First-principles data

Compound  Space group  Functional  Computed band gap Eg [eV]
Ba3GdO9Re2  P63/mmc, No. 194  HSE  0.56